First-principles data

Compound	Symmetry	Functional	Lowest optical phonon frequency at Γ (imaginary shown as negative) [cm-1]
B4NP2As	Amm2	GFN1-xTB (tight binding)	165.7